{"compound": "S solute atom at the [1-10]-axis Σ3 symmetric tilt CSL boundary on the (112) plane of bcc W", "system": "solute at its minimum-energy site, area per solute 0.74 nm²", "method": "r2SCAN", "d_min(S-W) at the S solute [Å]": 2.45, "Bader charge of the sulfur solute [e]": -1.06, "V_Vor(S solute) [Å3]": 15.7}